{"formula": "BaSrZr2O6", "sg": "Amm2", "case": "started as Cm", "xc": "revPBE", "remark": "doubtful: it includes the strain energy of another functional's geometry", "formation energy per atom [eV atom⁻¹]": -3.11}
{"formula": "Mg₄Si₃GeN₈", "sg": "No. 1", "xc": "r²SCAN", "calculated band-gap energy [eV]": 4.37}
{"formula": "In₃AsSb₂", "sg": "No. 156", "xc": "GGA-PBEsol", "unit-cell parameter a [angstrom]": 4.512, "unit cell dimension c [angstrom]": 11.06, "mass density [g/cc]": 5.646, "mean distance to the closest neighbouring atom [angstrom]": 2.728, "minimum distance from In to its nearest neighbors [angstrom]": 2.640, "maximum distance from In to its first-shell neighbors [angstrom]": 2.829}
{"formula": "Co₈MoTi₃", "sg": "No. 160", "xc": "SevenNet-l3i5 (machine-learned potential)", "bulk modulus [GPa]": 211}
{"formula": "Ga₃NO₃", "sg": "No. 166", "case": "ε_[11-20] = +2%, uniaxial", "xc": "GFN1-xTB (tight binding)", "elastic strain energy [meV atom⁻¹]": 2.310, "uniaxial normal stress (compression negative) [GPa]": 3.229}
{"formula": "GeY₂Sb₂Te₇", "sg": "No. 156", "case": "biaxially strained by -1.5% in the (0001) plane", "xc": "rev-vdW-DF2", "unit-cell parameter a [angstrom]": 4.233, "unit cell dimension c [angstrom]": 24.29, "mass density [g/cc]": 6.110, "mean distance to the closest neighbouring atom [angstrom]": 2.994, "minimum distance from Y to its nearest neighbors [angstrom]": 2.990, "maximum distance from Y to its first-shell neighbors [angstrom]": 3.137}
{"formula": "TiZrN₂Cl₂", "sg": "No. 25", "xc": "LDA", "calculated band-gap energy [eV]": 0.95}
{"formula": "YLi2B2C", "sg": "I4/mmm", "case": "on the lattice of YNi2B2C", "xc": "GGA-PBE", "density of states within about 0.2 eV of the Fermi energy [states/eV per atom]": 0.290}
{"formula": "ordered W₀.₅Mo₀.₅Si₂", "sg": "No. 3", "case": "biaxially strained by +1.5% in the (100) plane", "xc": "AM05", "elastic strain energy [meV atom⁻¹]": 9.592, "⟨σ∥⟩ (tension positive) [GPa]": 7.654}
{"formula": "InLi₂Sb", "sg": "No. 123", "case": "biaxially strained by +1.6% in the (001) plane", "xc": "SCAN", "remark": "doubtful: the k-mesh, or the interpolation on it, may be too coarse", "elastic strain energy [meV atom⁻¹]": 1.109, "⟨σ∥⟩ (tension positive) [GPa]": 0.879}
{"formula": "AgBS₂", "sg": "No. 122", "xc": "PBE+D3(BJ)", "remark": "doubtful: it includes the strain energy of another functional's geometry", "formation energy per atom [eV atom⁻¹]": -0.33}
{"formula": "Sn₂ZrPb₃O₉", "sg": "No. 164", "case": "same cell size and shape as Pb₃ZrTi₂O₉", "xc": "GGA-PBE", "mean distance to the closest neighbouring atom [angstrom]": 2.185, "avg. NN distance at the Sn site (6 neighbors) [angstrom]": 2.021}
{"formula": "cubic calcium ruthenium trioxide", "xc": "GGA-PBEsol", "formation energy per atom [eV atom⁻¹]": -1.75}
{"formula": "Ti₃SrBa₂O₉", "sg": "No. 65", "case": "under 20 GPa pressure", "xc": "rigid-ion Morse (force field)", "mean atomic volume [Å^3/atom]": 11.4}
{"formula": "orthorhombic MnCoSi", "sg": "Pnma", "xc": "GGA-PBE", "density of states within about 0.4 eV of the Fermi energy [states/eV per atom]": 0.650, "spin polarization around the Fermi energy [%]": -25.19, "max. atomic spin moment ms [μB]": 2.929, "measured": "ordered moment 2.6 μB (TiNiSi type, for Mn)"}
{"formula": "AgP₂BiSe₆", "case": "two-dimensional (2D) nanosheet, biaxially strained in plane by +1.5%", "xc": "GGA-PBE", "ionization potential (IP) [eV]": 5.65}
{"formula": "TiHfN", "sg": "No. 65", "xc": "GGA-PBE", "mean atomic volume [Å^3/atom]": 13.9}
{"formula": "BST50 (BaSrTi₂O₆)", "sg": "No. 6", "case": "biaxially strained by -1.2% in the (001) plane", "xc": "GGA-PBE", "remark": "doubtful", "reciprocal of the direction-averaged inverse hole effective mass [m_0]": 1.317}
{"formula": "Al₄Te₂SeS", "sg": "No. 156", "case": "under 2 GPa pressure", "xc": "HSE06@PBE", "calculated band-gap energy [eV]": 1.31}
{"formula": "selenium dioxide (SeO₂)", "sg": "No. 26", "xc": "GW (G₀W₀@PBE)", "calculated band-gap energy [eV]": 5.13}
{"formula": "Ni₂Pt₂SiGe₃", "sg": "No. 6", "case": "biaxially strained by -2% in the (001) plane", "xc": "GGA-PBEsol", "maximum distance from Ni to its first-shell neighbors [angstrom]": 2.844, "out-of-plane strain normal to (001) [%]": 2.465}
{"formula": "Al₂CuAg", "sg": "No. 187", "xc": "GGA-PBEsol", "lowest optical phonon frequency at Γ (imaginary shown as negative) [1/cm]": 73.08}
{"formula": "Cu₂PF", "sg": "No. 166", "xc": "rSCAN", "density of states within about 0.2 eV of the Fermi energy [states/eV per atom]": 0.299, "avg. Fermi velocity vF [10⁵ m/s]": 5.992}
{"formula": "Sn₂ZrHfO₈", "sg": "No. 47", "xc": "r²SCAN", "lowest optical phonon frequency at Γ (imaginary shown as negative) [1/cm]": 68.37}